First-principles data

Compound & Space group & Case & Functional & Remark & Substitutional energy [eV] \\
\hline
trigonal ZnS & No. 156 & point defect Na_Zn (site 2 of 8), 1 in 24 & PET-OMat-S+D3(BJ) (machine-learned potential) & - & 0.74 \\
tetragonal Rh2Ir3 & No. 139 & point defect Mn_Rh, 1 in 10 & r²SCAN & - & -0.82 \\
tetragonal YSi2 & - & point defect Bi_Si, 1 in 20 & MACE-MPA-0 (machine-learned potential) & doubtful: it relaxed to a cell whose proportions differ from the given one's by over 8% & 1.98 \\
orthorhombic Sc2S3 & No. 70 & point defect La_Sc (site 2 of 2), 1 in 16 & HSE06 & - & 0.10 \\
CaZn2GaAl & I-4m2 & In substituting for Zn, 1 in 10 & GGA-PBEsol & - & 0.26 \\
tetragonal GaFe6V & No. 123 & point defect Cd_Ga, 1 in 4 & r2SCAN+rVV10 & doubtful & 1.69 \\
tetragonal MoTaN & No. 129 & point defect Au_Mo, 1 in 8 & r²SCAN & - & 2.33 \\
trigonal ZrMgSb2 & No. 164 & point defect Cu_Mg, 1 in 9 & PET-OMat-S (machine-learned potential) & - & 1.20 \\
trirutile VTa2O6 & - & point defect Ti_Ta, 1 in 8 & r2SCAN+D3(BJ) & not the ground state & -1.09 \\
phenacite-type Ge3N4 & - & point defect Li_Ge, 1 in 18 & vdW-DF-cx & doubtful: it includes the strain energy of another functional's geometry & 4.13 \\
tetragonal ZnNi2Co & No. 139 & point defect Pt_Co, 1 in 8 & N12 & doubtful: it includes the strain energy of another functional's geometry & -0.59 \\
rhombohedral Mo3NbTi2N6 & No. 146 & point defect C_N (site 1 of 2), 1 in 24 & HSE06 & - & 1.28 \\
monoclinic PdIr2Y3 & No. 12 & point defect Ni_Pd, 1 in 4 & GGA-PBEsol & - & 1.06 \\
chalcopyrite InCuS2 & - & point defect Lu_In, 1 in 8 & GGA-PBEsol & - & -2.58 \\
tetragonal RuSc2Mg3 & No. 123 & point defect Cd_Mg (next to 12 Mg), 1 in 27 & r2SCAN+rVV10 & - & -0.24 \\
orthorhombic PtSi & Pnma & Mg substituting for Si, 1 in 16 & MS0 & doubtful: it includes the strain energy of another functional's geometry & -1.03 \\
tetragonal TiZrHf2N4 & No. 99 & point defect S_N (next to 1 Hf, 1 Ti and 4 Zr), 1 in 16 & GGA-PBEsol & - & 3.05 \\
Ga3AlP2Sb2 & Cmm2 & Sn substituting for Ga (site 2 of 2), 1 in 12 & r2SCAN+rVV10 & - & 1.42 \\
tetragonal Cu4Ag & No. 139 & point defect Au_Cu (next to 12 Cu), 1 in 20 & r2SCAN+rVV10 & - & -0.17 \\
CdAs2 & I4122 & Cl substituting for As, 1 in 16 & HSE06 & doubtful: it includes the strain energy of another functional's geometry & 1.04 \\
hexagonal Ti5Si3 & - & point defect Bi_Ti (8-fold site), 1 in 30 & r2SCAN+SOC & doubtful: it includes the strain energy of another functional's geometry & 5.04 \\
Ti3Mo3Ru7 & R3m & Hf substituting for Mo (next to 4 Mo and 12 Ru), 1 in 12 & PET-OMAD-S (machine-learned potential) & - & -2.06 \\
tetragonal InSrBa2 & No. 123 & point defect La_Sr, 1 in 8 & GGA-PBEsol & - & 1.05 \\
chalcopyrite CuBS2 & - & point defect Re_Cu, 1 in 8 & r²SCAN & - & 4.18 \\
Sr2CuO2ClBr & I4mm & La substituting for Sr (site 1 of 2), 1 in 10 & r²SCAN & doubtful & -1.66 \\
rhombohedral Zr2HfSrN4 & No. 160 & point defect Ti_Zr (site 2 of 2), 1 in 8 & PET-OMat-S (machine-learned potential) & - & 0.70 \\
stannite ZnCu2SiTe4 & No. 121 & point defect In_Cu, 1 in 8 & GGA-PBEsol & doubtful & 1.30 \\
tetragonal Al2CS & No. 115 & point defect As_C, 1 in 8 & LDA & doubtful: it includes the strain energy of another functional's geometry & -0.37 \\
cubic Tl2GeF6 & No. 225 & point defect Cl_F, 1 in 24 & HSE06 & doubtful: it includes the strain energy of another functional's geometry & 2.17 \\
trigonal NbZrHf2S8 & No. 164 & point defect Se_S (site 1 of 4), 1 in 24 & HSE06+D3(BJ) & - & 0.58 \\
Sb2Se3 & - & point defect S_Se (site 1 of 2) in a sheet, 1 in 18 & PET-OMat-S (machine-learned potential) & - & -0.01 \\
tetragonal InAu5Ge & No. 123 & point defect Si_In, 1 in 4 & HSE06 & doubtful: it includes the strain energy of another functional's geometry & 1.21 \\